Simulation summary

crystal & symmetry & system & theory & remark & result \\
\hline
clean Cu(111) & - & reaction [C2H3O2]* + MoCl5 → Cl* + [C2H3O2]MoCl4* at a full inhibitor layer of acetic acid (bound by AcOH → C2H3O2* + ½ H2; 6.7 per nm²), less one molecule per cell,, 1.48 nm² cell, gas at 10 Pa & transition-state theory on rev-vdW-DF2//r2SCAN+rVV10 & not checked against measurements; from a constrained structure, not a true saddle; the adsorbed precursor is ionized, so this holds only at about one per cell; the product can fall back, so it assumes a further step that takes 1 s; the rate leaves out the wait in a deeper state, so may be far too fast; the top may be a constrained point on the way into the layer; with estimated vibrations & base-10 logarithm of the per-site net rate in s⁻¹ at 250 °C, assuming no competing reactions -0.9; base-10 logarithm of the per-site net rate in s⁻¹ at 400 °C, assuming no competing reactions -3.7; base-10 logarithm of the per-site net rate in s⁻¹ at 550 °C, assuming no competing reactions -5.5 \\
rutile-phase TiO2 containing 2 Bi in place of Ti and 1 vacant O site per 16 formula units & - & lowest arrangement found, stress-free, space group Cm, the ideal rutile cell's axes a ≤ b & PBEsol on r2SCAN+rVV10 geometries & not checked against measurements; the rutile cell can't hold a distortion that may lower it & mean Born dynamical charge of oxygen in the a direction -3.02 e; average Z*bb(O) -3.02 e; mean Born effective charge Z*cc of O -3.57 e \\
indium gallium zinc oxide & R3m & Li_{In} defect, ordered model, charge -2, no free-carrier scattering, 1e20 defects/cm³, averaged over directions & r2SCAN + T-matrix and Boltzmann transport & this method missed its lab check on dopants that give free carriers; the defect's scattering is probably a little low; the real, disordered material conducts heat much less well; rough, as an atom is too loosely held to be harmonic & lattice thermal conductivity at 300 K with defect scattering from force-constant changes only 17.7 W/m·K \\
interstitial C at the coherent interface of C54 TiSi2(001) with O-terminated α-quartz SiO2(0001) & - & one solute atom per 0.59 nm², matched at 1:1 surface cells, rotated by 0.1°, SiO2 strained by -2.9% and -3.4%, with a the shortest axis and c the longest & PBEsol & the same calculation in r2SCAN missed its lab check; an idealized interface, with no sites tried inside the SiO2; the conductor would break within itself first; the fracture surfaces are metastable; the bare oxygen-rich face may have a lower form & ΔW_sep per solute atom (Rice-Wang), solute on the TiSi2 fracture surface, negative for embrittlement -0.29 eV \\
Cl on O's site in amorphous Ga-Zn oxide (Ga:Zn = 1:2) & - & at an O site originally bonded to Ga at 1.85 Å, Zn at 1.97 Å, Zn at 2.02 Å, Zn at 2.12 Å, Fermi level at the conduction band minimum, against ½Cl2 and ½O2 & HISS & a learned potential made the glass; not checked against measurements; one site in one model; the ion has left its site, so it's more like an interstitial near a neutral vacancy & formation energy of the defect in the -1 charge state 2.05 eV \\
hydrogen adatom on the (0001) face of ruthenium with a pre-existing C5H5 adlayer of 2.5 rings per nm² & - & 1.59 nm² cell & r2SCAN+rVV10//rev-vdW-DF2 & the same calculation in rev-vdW-DF2 missed its lab check on clean surfaces; the clean surface's cell may differ in width & ΔE_ads relative to the clean surface (positive = weaker adsorption) -0.14 eV \\
amorphous SiO2 surface with a coverage of 4.1 OH/nm² & - & etch step (*O)2Si(OH)2 + HF(g) → (*O)SiF(OH)2 + *OH (HF breaking the Si-O back bond; once the site has reacted with 1 H2O), at the Si that starts bonded to O at 1.61, O at 1.63, O at 1.63 and O at 1.63 Å, whose 1.63 Å bond breaks, 1.45 nm² cell & HSE06-D3(BJ)//r2SCAN+rVV10 with a CCSD(T) cluster correction & not checked against measurements; one patch of a glass that a learned potential made; one site of one small amorphous model; the surface is metastable, as it has a lower form & E_ads = E(surface + reactant) − E(surface) − E(reactant) -0.55 eV; E_rxn (product minus isolated reactants) -0.33 eV \\
monoclinic hafnium oxide & - & Al_{Hf} defect, charge -1, no free-carrier scattering, 1e20 defects/cm³, averaged over directions & PBEsol (partly with r2SCAN force constants) + T-matrix and Boltzmann transport & the same calculation in r2SCAN missed its lab check on dopants that give free carriers; the defect's scattering is probably a little low; the host's anharmonic force constants fit less well than usual & kL (T = 300 K, boundary scattering length 20 nm) 4.74 W/m·K; kL (T = 300 K, boundary scattering length 100 nm) 7.19 W/m·K; kL (T = 300 K, boundary scattering length 1000 nm) 9.96 W/m·K \\
tantalum nitride & P-6m2 & WC-type structure, under a constant hydrostatic pressure of 4 GPa, in tension along [0001], other stresses relaxed, stress and strain counted from the hydrostatic state & r2SCAN & past the first instability in r2SCAN & lowest phonon frequency at 17.5% tensile strain (small-supercell wavevectors, translational modes excluded, negative if imaginary) -5.82 THz; lowest phonon frequency at 27.5% tensile strain (small-supercell wavevectors, translational modes excluded, negative if imaginary) -14.11 THz \\
the reaction Mo(CO)2* → Mo(CO)* + CO* on Mo(110) & - & - & harmonic transition-state theory on rev-vdW-DF2 & this method missed its lab check on barriers; an earlier saddle may be higher; the saddle is mainly another motion than the bond's breaking & log10(kf/s⁻¹) at 200 °C 8.6; log10(kf/s⁻¹) at 300 °C 9.3; log10(kf/s⁻¹) at 400 °C 9.9; log10 of the reverse rate constant in s⁻¹ at 300 °C, per site at unit coverages 12.7 \\
amorphous mixed oxide of indium, gallium and zinc in the atomic proportions 4:2:3 & - & O atom (bonded to 3 In; 3.40 Å from the defect) at an O vacancy holding two H (charge +2; as one H on metal and a hydroxyl; the missing O was bonded to 4 In; nearest metals In at 2.1 Å, In at 2.3 Å, In at 2.6 Å, In at 2.6 Å and In at 3.3 Å) & HSE06 on r2SCAN geometries & such values missed their lab check; a learned potential made the glass & ¹⁷O QCC (C_Q) 4.76 MHz \\
amorphous Si3N4 with 4.3 NH2 and 4.3 NH per nm² & - & reaction [C2H2N3]* + Hf(NMe2)4 → NMe2* + [C2H2N3]Hf(NMe2)3 (Hf(NMe2)4 = tetrakis(dimethylamido)hafnium) at a full inhibitor layer of 1,2,4-triazole (bound by triazole + NH2* → C2H2N3* + NH3; 3.4 per nm²), 1.16 nm² cell, gas at 10 Pa & transition-state theory on rev-vdW-DF2//r2SCAN+rVV10 & not checked against measurements; its edge-sharing tetrahedra may be unusually reactive; one patch of a glass that a learned potential made; the slab has a lower form; with estimated vibrations & base-10 logarithm of the per-site net rate in s⁻¹ at 150 °C, assuming no competing reactions -17.2; base-10 logarithm of the per-site net rate in s⁻¹ at 250 °C, assuming no competing reactions -15.2; base-10 logarithm of the per-site net rate in s⁻¹ at 350 °C, assuming no competing reactions -13.8 \\
AlN(10-10), with one NH2 on each top Al and one H on each top N, after replacing 1.1 NH2 per nm² by F & - & 0.93 nm² cell & HSE06//r2SCAN+rVV10 & - & valence-band maximum (VBM) of the upper half-slab on the absolute vacuum scale -6.21 eV; conduction band edge of the slab's upper half on the absolute (vacuum) scale -1.03 eV \\
Al-doped monoclinic ZrO2 (P21/c) with Al on 6.25% of cation sites and charge-compensating vacancies on 1.56% of O sites & - & clamped to the polar phase's (001) plane at +3% biaxial strain, in its own lowest orientation, one quasi-random Zr30Al2O63 cell & LDA & not checked against measurements & direction-averaged clamped-strain static permittivity 19.1; static relative permittivity perpendicular to the film, strain fixed, long and twofold axes in-plane 21.1; mean optical dielectric constant 5.14; lowest principal static κ at fixed strain 16.5; ε2^S (static, ε1^S ≤ ε2^S ≤ ε3^S, principal values) 19.7; ε_max^S (static, largest principal value) 21.3 \\
H-transfer step from adsorbed CH3C to the W(110) surface, CH3C* → CH2C* + H* & - & - & harmonic transition-state theory on rev-vdW-DF2 & this method missed its lab check on barriers & log10(kf/s⁻¹) at 200 °C 7.0; log10(kf/s⁻¹) at 300 °C 7.9; log10(kf/s⁻¹) at 400 °C 8.5; log10 of the reverse rate constant in s⁻¹ at 300 °C, per site at unit coverages 7.1 \\
one Ca atom on free-standing monolayer h-BN with a divacancy & - & - & RPBE on r2SCAN+rVV10 geometries & the same calculation in r2SCAN+rVV10 missed its lab check & depth of the deepest binding site below the free-atom energy (positive if bound) 5.94 eV; energy at the penetration transition state, referenced to the free atom -3.64 eV; energy at the most stable site relative to an adatom on the pristine sheet -6.04 eV; energy difference between the penetration transition state and an adatom on the pristine sheet, positive if the transition state is higher -3.74 eV \\
aluminum-doped TiO2 anatase (2 Al in place of titanium and 1 vacant oxygen site in 16 formula units) & - & one quasi-random cell, stress-free, space group P1, the ideal anatase cell's axes a ≤ b, single domain at 0 K and fixed strain & PBEsol & the same calculation in r2SCAN+rVV10 missed its lab check & differential permittivity along b averaged over fields from −1 to +1 MV/cm 45.6; induced polarisation along the b axis at 1 MV/cm, in the stiffer sense 3.93 μC/cm²; stored energy density at 1 MV/cm along the b axis for the stiffer field polarity 1.95 J/cm³; ΔPb from 0 to 1 MV/cm (E ∥ b, softer sense) 3.96 μC/cm²; stored energy density ∫E dP from 0 to 1 MV/cm along b, on the softer side of the P–E curve 1.98 J/cm³ \\
H-terminated Si(100)-(2×1), one H per dimer atom & - & etch step F2(g) → F (on a further Si and a further Si) + F (on the site's own Si), with the surface's Si-Si and Si-Si parted (the first reaction of F2 near the Si-Si dimer bond of (*O)(*Si)(*SiH)SiH; O inserted in one of its back bonds), 1.18 nm² cell & r2SCAN+rVV10 & this method missed its lab check on barriers; another bond may react more easily; no saddle was found & transition-state energy relative to the initial state of the path 0.00 eV \\
zinc-blende CdTe & F-43m & Sn on Te's site & HSE06 & spin-orbit coupling matters here, and is left out; a charge may not be stable & trap level Et − Ev (4+/2+) 0.11 eV; trap depth Ec − Et (4+/2+) 1.47 eV; trap level Et − Ev (1-/2-) 1.48 eV; trap depth Ec − Et (1-/2-) 0.09 eV \\
an O vacancy with added 2 H near the interface of amorphous Al2O3 on amorphous InGaZnO4 & - & 0.4 Å into the amorphous Al2O3 from interface 2 & HSE06 & one site in one model & total spin magnetisation in charge state 0 0.00 μ_B \\
amorphous mixed oxide of indium, gallium and zinc in the atomic proportions 1:1:2 & - & O atom (bonded to 2 In, 1 Ga and 1 Zn at 1.86 to 2.26 Å), defect-free, quenched sample 6 & r2SCAN & such values missed their lab check; a learned potential made the glass & ¹⁷O QCC (C_Q) -2.42 MHz; ηQ 0.22 \\
bilayer of WSSe (Se-W-S from the bottom) on MoSSe (S-Mo-Se from the bottom) in AbA CbC stacking & - & sites lettered from the bottom, anions in capitals, strained to a common lattice & LDA & not checked against measurements & energy measured from that of the AbA BaB registry 41.11 meV per unit cell; interlayer separation measured between the facing planes of atoms 3.311 Å; potential step ΔV (upper minus lower vacuum) 54.5 mV; interlayer shear frequency ωS in the rigid-layer model 8.7 cm^-1; interlayer breathing frequency ωLB in the rigid-layer model 24.6 cm^-1 \\
AlF* on Al/Ir-terminated IrAl(110) & - & 1.02 nm² cell & rev-vdW-DF2 & not checked against measurements & average binding energy per adsorbate at 1.0 per nm², with negative meaning bound -3.17 eV; average binding energy per adsorbate at 3.9 per nm², with negative meaning bound -3.12 eV; average binding energy per adsorbate at 5.9 per nm², with negative meaning bound -3.09 eV; average binding energy per adsorbate at 7.8 per nm², with negative meaning bound -2.99 eV; average binding energy per adsorbate at 9.8 per nm², with negative meaning bound -2.87 eV; average binding energy per adsorbate at 10.8 per nm², with negative meaning bound -2.74 eV \\
gas-phase reaction IrCp(C2Me2)(CO) → IrCp(C2Me2) + CO & - & C2Me2: 2-butyne & ωB97M(2)//PBE0-D3(BJ) & not checked against measurements & DH_298 (bond dissociation enthalpy) 107.0 kJ mol⁻¹ \\